Simulation summary

compound	space group	case	functional	wavenumber of the lowest-lying optical phonon at the Brillouin zone centre (negative if imaginary) [cm-1]
SnGe	C2/m	+1.5% biaxial strain in the (010) plane	PET-OMat-S (machine-learned potential)	46.26
Mg5S4Te	I-4m2, tetragonal	-	PET-OMat-S (machine-learned potential)	49.77
Ba2ZrNbO6	Fm-3m	-	GGA-PBE	101.6
Ti2CSn MAX phase	P63/mmc	-	GGA-PBE	67.17